Simulation summary

With HSE06@PBE, we obtain for rhombohedral YInAlGaO6 (space group R3, rhombohedral) ((0001)-plane biaxial strain: +1%) a calculated Eg (direct) of 4.340 eV.
Calculations on monoclinic HfMoO5 (space group Pm, monoclinic) (-3% [100] uniaxial strain) with PBE0@PBE yield a calculated Eg (direct) of 2.820 eV.
Calculations on cubic K4SnS4 (space group P-43m, cubic) with PBEsol+D3(BJ) yield a calculated Eg (direct) of 2.048 eV.
With HSE06@PBE, we obtain for Ga5AlP4As2 (space group P3m1) (+1.6% uniaxial strain along [11-20], other dimensions held) a calculated Eg (direct) of 1.406 eV.
With PBE+D3(BJ), we obtain for zinc-blende CdSe (space group F-43m) a calculated Eg (direct) of 0.572 eV. Experimentally, it has a band gap of 1.7 eV (zincblende, 300 K).
Calculations on orthorhombic ordered CdSe0.25Te0.75 (space group Pmm2, orthorhombic) ((100)-plane biaxial strain: -3%) with r²SCAN+rVV10 yield a calculated Eg (direct) of 0.914 eV.
Calculations on BiAlO3 (space group I4/mcm) with PBE0@PBE yield a calculated Eg (direct) of 3.383 eV.
Calculations on β-Si3N4 (+1.6% [0001] uniaxial strain) with PBE+D3(BJ) yield a calculated Eg (direct) of 4.079 eV. In the lab, unstrained Si3N4 (γ, spinel, Fd-3m) shows a band gap of 5.05 eV.
Calculations on monoclinic ordered Hf0.5Ti0.5O2 (space group Cm, monoclinic) ((010)-plane biaxial strain: +1%) with LDA yield a calculated Eg (direct) of 3.123 eV.
Calculations on tetragonal ordered Sn0.0625Ge0.0625Si0.875 (space group P-4m2, tetragonal) with GFN1-xTB (tight binding) (remark: doubtful: the gap is so narrow that the bands may be crossed or inverted) yield a calculated Eg (direct) of 0.064 eV.
With HSE06, we obtain for trigonal Al2NP (space group P3m1, trigonal) a calculated Eg (direct) of 0.246 eV.
With PBE+D3(BJ), we obtain for InGaTe2 (space group P-6m2) (+0.8% biaxial strain in the (0001) plane) (remark: doubtful: the gap is so narrow that the bands may be crossed or inverted) a calculated Eg (direct) of 0.178 eV.